Computed values

## gaseous Hf(NMe2)3(OiPr)⁻, doublet, anion of: tris(dimethylamido)(isopropoxo)hafnium
ωB97X-D3(BJ) results
remark: the ion is at best metastable
Hf Hirshfeld charge: 0.49 e
minimum Hirshfeld fragment charge q(NMe₂) of one dimethylamido ligand: -0.42 e
maximum Hirshfeld group charge q(NMe2) of an individual dimethylamido ligand: -0.34 e
total Hirshfeld charge of the OCH(CH₃)₂ fragment: -0.39 e
Hirshfeld spin on Hf: 0.69
algebraically smallest sum of Hirshfeld atomic spin populations over one NMe2 ligand: 0.03

## gaseous HfMe(NMe2), name: (dimethylamido)(methyl)hafnium
ωB97X-D3(BJ) results
Hf Hirshfeld charge: 0.35 e
methyl ligand Hirshfeld charge q(Me): -0.22 e
Hirshfeld charge on the NMe2 ligand: -0.13 e